Simulation summary

LDA run on InAlN2 (space group Cm), neutral In vacancy (site 3 of 3), 32-atom cell finished: total magnetization of the cell = 2.999 Bohr magnetons, largest atomic spin magnetic moment = 0.823 Bohr magnetons